crystal & system & functional & remark & result \\
\hline
Ru(0001) (clean surface) & reaction Hf(NMe2)4 → C8H23HfN4* + H* (by C-H scission; Hf(NMe2)4 = tetrakis(dimethylamido)hafnium) at a full inhibitor layer of butylsilane (bound by SiH3(nBu) → SiC4H10* + H2; 6.3 per nm²), less one molecule per cell,, supercell area of 1.57 nm² & r²SCAN+rVV10 & not checked against measurements; a surface atom is drawn up, over an unknown barrier; from a constrained structure, not a true saddle; the reference layer relaxed to a lower form & transition-state energy referenced to the reactants at infinite separation 5.01 eV; activation barrier relative to the adsorbed state 5.64 eV; ΔETS, inhibited minus uninhibited surface, each at its best site 8.58 eV \\
bare TiN(100) & reaction [C4H3S]* + Mo(CO)6 → [C4H3S]Mo(CO)5* + CO at a full inhibitor layer of thiophene (bound by thiophene → C4H3S* + ½ H2; 3.9 per nm²), 1.78 nm² cell & r²SCAN+rVV10 & not checked against measurements & transition-state energy referenced to the reactants at infinite separation 0.61 eV \\